Computed values

Crystal; System; Method; Remark; Result
substitutional Mn on the Ni sublattice at the Σ9 (221)/[1-10] STGB in CsCl-type NiAl; Γ = 1/0.74 atoms/nm²; DFT-PBEsol; not checked against measurements; ΔE_seg for the lowest-energy segregation site, bulk NiAl substitutional reference (negative = attractive) -0.38 eV
Sn substituting for Ni at the coincidence interface of NiAl(110) with O-terminated α-quartz SiO2(0001); substituting for Ni 0.9 Å from the interface plane, one solute atom per 1.74 nm², matched at 15:8 surface cells, rotated by 30°, SiO2 strained by 2.9% and 0.8%; DFT-r2SCAN; "not checked against measurements; an idealized interface, with no sites tried inside the SiO2; the partner has distorted"; E_seg vs. substitutional solute in bulk NiAl (E_seg < 0: segregation favored) -3.44 eV
Al replacing Ni at the coincidence-site interface joining the (110) face of NiAl to the N-terminated (000-1) face of wurtzite AlN; one antisite in an interface area of 0.93 nm², surface-cell ratio 8:11, relative rotation 12.4°, mismatch accommodated in AlN (3.7%, -2.7%); RPBE; "not checked against measurements; an idealized interface, with no sites tried inside the AlN"; ΔE_seg for the lowest-energy segregation site, bulk NiAl substitutional reference (negative = attractive) -2.01 eV